{"compound": "L21 DyCu2In", "system": "compare: mixture", "method": "RPBE", "remark": "4f levels left out", "Eg (RPBE) [eV]": 0.00}
{"compound": "tetragonal In5Pb2Te2", "space_group": "P4/nmm, No. 129", "system": "compare: mixture", "method": "RPBE", "Eg (RPBE) [eV]": 0.00}
{"compound": "orthorhombic Co2GaAs", "space_group": "Pmm2, No. 25", "system": "compare: mixture", "method": "RPBE", "Eg (RPBE) [eV]": 0.00}
{"compound": "orthorhombic LiMgGa10O16", "space_group": "C222_1, No. 20", "system": "compare: mixture", "method": "RPBE", "Eg (RPBE) [eV]": 0.00}
{"compound": "orthorhombic Y6Bi5Te7", "space_group": "C222, No. 21", "system": "compare: mixture", "method": "RPBE", "Eg (RPBE) [eV]": 0.00}
{"compound": "monoclinic BeGa2O4", "space_group": "P2_1/m, No. 11", "system": "compare: mixture", "method": "RPBE", "Eg (RPBE) [eV]": 2.58}
{"compound": "trigonal AlHf7N8", "space_group": "P3m1, No. 156", "system": "compare: mixture", "method": "RPBE", "Eg (RPBE) [eV]": 0.00}